compound	symmetry	case	functional	result
ScZrTi2P2	I4mm	Cl_P (next to 4 Sc, 4 Ti and 1 Zr), 1 in 10	r²SCAN	density of states within about 0.4 eV of the Fermi energy 0.615 states/eV per atom
Sr3Nb4O12	Im-3	Ta_Nb, 1 in 8	r²SCAN	density of states within about 0.4 eV of the Fermi energy 0.180 states/eV per atom
Ti2Nb2Mo5	Immm	-	rMS-RPBEl	density of states within about 0.4 eV of the Fermi energy 0.945 states/eV per atom
Zr4PtAg	P4/mmm	Pt_Ag (q = 0), 24-atom cell	BEEF-vdW	density of states within about 0.4 eV of the Fermi energy 0.688 states/eV per atom
Sr4Zn	I4/mmm	-	WC	density of states within about 0.4 eV of the Fermi energy 0.881 states/eV per atom
molybdenum phosphide (MoP)	P3m1	Ta_Mo, 1 in 18	r²SCAN	density of states within about 0.4 eV of the Fermi energy 0.404 states/eV per atom
Ti2TaAl9	P-1	-	r²SCAN-L	density of states within about 0.4 eV of the Fermi energy 0.350 states/eV per atom
Y2Pd5Si2	P4/mmm	-	LDA	density of states within about 0.4 eV of the Fermi energy 0.342 states/eV per atom
CaRh2GeP	I4mm	V_Ca (q = 0), 25-atom cell	vdW-DF-cx	density of states within about 0.4 eV of the Fermi energy 0.458 states/eV per atom
TaIrNi4	F-43m	-	GGA-PBEsol	density of states within about 0.4 eV of the Fermi energy 1.091 states/eV per atom; maximum zone-centre vibrational frequency of the computational cell 442.7 cm^-1
Hf4CuZn	P4/mcc	V_Cu (q = 0), 24-atom cell	r²SCAN+D3(BJ)	density of states within about 0.4 eV of the Fermi energy 0.949 states/eV per atom
Sc3As2Se	C2/m	Sn_As, 1 in 10	HSE06	density of states within about 0.4 eV of the Fermi energy 0.232 states/eV per atom